Calculated properties

When Th2BiN2 (thorium bismuth nitride) (I4/mmm) (at 2 GPa) is calculated with DFT (PBEsol), the density of states within about 0.2 eV of the Fermi level is 0.176 states/eV per atom. We ran DFT (PBE) on NiHfO3 (nickel hafnium oxide) (R-3) (on the lattice of NiTiO3) and found that its mean electron effective mass is 1.71 m_e. When SnGe (P3m1) (+2% biaxial strain in the (0001) plane) is calculated with HSE03, the computed band gap is 0.00 eV. When LaTaO4 (C2/c) (on the lattice of YTaO4) is calculated with HSE06+D3(BJ), the computed band gap is 5.69 eV.